AcRh2Si2 (space group P2_1/c) | r2SCAN | crystallographic density Dx 8.19 g cm⁻³ | decomposition energy (negative if stable) -75 meV atom⁻¹ | energy of cohesion 5.82 eV per atom | DOS at EF 0.34 per eV per atom
MoS2 (space group P-6m2) | r²SCAN+rVV10 | crystallographic density Dx 4.49 g cm⁻³ | decomposition energy (negative if stable) 25 meV atom⁻¹ | energy of cohesion 5.00 eV per atom; vs observed: MoS2 (P63/mmc): cohesive energy = 5.13 eV per atom (heats of formation); MoS2 (hexagonal, molybdenite, P63/mmc): density = 5.06 g/cm³ (288 K)